Crystal; Method; Remark; log10 k_fwd (s⁻¹) at 200 °C; log10 k_fwd (s⁻¹) at 300 °C; log10 k_fwd (s⁻¹) at 400 °C; log10 kb (s⁻¹ per site, unit coverages) at 300 °C; Common logarithm of the reaction probability per molecule striking the surface from the gas at 300 °C
the reaction Al(C2H5)3* → Al(C2H5)2* + C2H5* on Al/Sc-terminated Al3Sc(111); harmonic transition-state theory on r²SCAN+rVV10//rev-vdW-DF2; the same calculation in rev-vdW-DF2 missed its lab check on barriers; 10.6; 10.9; 11.0; 7.3; 0.0